Computed values

barium europium molybdenum oxide Ba3Eu2MoO9 (space group C2/m, no. 12), Eu-151 Mossbauer data
functional: r²SCAN
isomer shift against EuF3 (Eu): 3.3 mm/s

intermetallic EuCd11 (space group I41/amd, no. 141), Eu-151 Mossbauer data
functional: r²SCAN
isomer shift against EuF3 (Eu): -13.1 mm/s
quadrupole coupling (Eu): -1.29 mm/s
field gradient Vzz (Eu): -1.03 ×10²¹ V/m²
field gradient's asymmetry (Eu): 0.00

CeEuN2 (space group R-3m), 151Eu Mössbauer spectrum
functional: r²SCAN
isomer shift against EuF3 (Eu): -5.6 mm/s
quadrupole coupling (Eu): -6.66 mm/s
field gradient Vzz (Eu): -5.30 ×10²¹ V/m²
field gradient's asymmetry (Eu): 0.00

Tl2EuP4O12 (space group I-4, no. 82), Eu-151 Mossbauer data
functional: r²SCAN
isomer shift against EuF3 (Eu): -14.4 mm/s
quadrupole coupling (Eu): -5.93 mm/s
field gradient Vzz (Eu): -4.72 ×10²¹ V/m²
field gradient's asymmetry (Eu): 0.00

intermetallic EuTl3 (space group P63/mmc, no. 194), Eu-151 Mossbauer data
functional: r²SCAN
isomer shift against EuF3 (Eu): -10.7 mm/s
quadrupole coupling (Eu): 3.40 mm/s
field gradient Vzz (Eu): 2.70 ×10²¹ V/m²
field gradient's asymmetry (Eu): 0.15

C9H10EuNO12 (space group P-1, no. 2), Eu-151 Mossbauer data
functional: r2SCAN+rVV10
isomer shift against EuF3 (Eu): 0.8 mm/s

Na3Ba2EuBiSb2 (space group Amm2, no. 38), Eu-151 Mossbauer data
functional: r2SCAN+rVV10
isomer shift against EuF3 (Eu): -11.6 mm/s
quadrupole coupling (Eu): 13.42 mm/s
field gradient Vzz (Eu): 10.7 ×10²¹ V/m²
field gradient's asymmetry (Eu): 0.08

NaEu2Se3 (space group Immm), 151Eu Mössbauer spectrum
functional: r2SCAN+rVV10
isomer shift against EuF3 (Eu): -6.1 mm/s
quadrupole coupling (Eu): -0.97 mm/s
field gradient Vzz (Eu): -0.77 ×10²¹ V/m²
field gradient's asymmetry (Eu): 0.60

Eu(TeO3)Cl (space group Pnma, no. 62), Eu-151 Mossbauer data
functional: r²SCAN
isomer shift against EuF3 (Eu): 1.4 mm/s

K2EuSiSe5 (space group P21/c, no. 14), Eu-151 Mossbauer data
functional: r2SCAN+rVV10
isomer shift against EuF3 (Eu): -12.5 mm/s
quadrupole coupling (Eu): -9.78 mm/s
field gradient Vzz (Eu): -7.78 ×10²¹ V/m²
field gradient's asymmetry (Eu): 0.49

EuMoO4F (space group P21/c, no. 14), Eu-151 Mossbauer data
functional: r²SCAN
isomer shift against EuF3 (Eu): 1.7 mm/s

europium magnesium rhenium oxide Eu2MgReO6 (space group P21/c, no. 14), Eu-151 Mossbauer data
functional: r²SCAN
isomer shift against EuF3 (Eu): -7.5 mm/s